Simulation summary

P segregated to the coincidence interface between W(001) and TiN(001), most stable interstitial configuration, interfacial area of 0.80 nm² per solute, 8:9 surface-cell matching, rotated 45°, strains of -0.2% and -0.2% applied to TiN; r2SCAN meta-GGA (remark: not checked against measurements; an idealized interface, with no sites tried inside the TiN); segregation energy from substitutional solution in bulk tungsten (negative when the solute is bound) -3.25 eV
Cl solute atom in the [001]-tilt Σ5 (210) symmetric grain boundary of bcc W, replacing W at the most open boundary site, coverage of one solute atom per 0.90 nm²; r2SCAN meta-GGA (remark: this method missed its lab check; the solute relaxes over 1 Å off that site); segregation energy from substitutional solution in bulk tungsten (negative when the solute is bound) -1.96 eV